GaInO4Zn in R3m, rhombohedral, calcium substitutional on gallium (Ca_Ga), ordered model, charge -1, no free-carrier scattering, 1e20 defects/cm³, 300 K, relaxation-time approximation by HSE06 (partly with r2SCAN force constants) + T-matrix and Boltzmann transport (remark: the same calculation in r2SCAN missed its lab check on dopants that give free carriers; the defect's scattering is probably a little low; the real, disordered material conducts heat much less well) → phonon mean free path (below which 50% of the heat is carried) 180 nm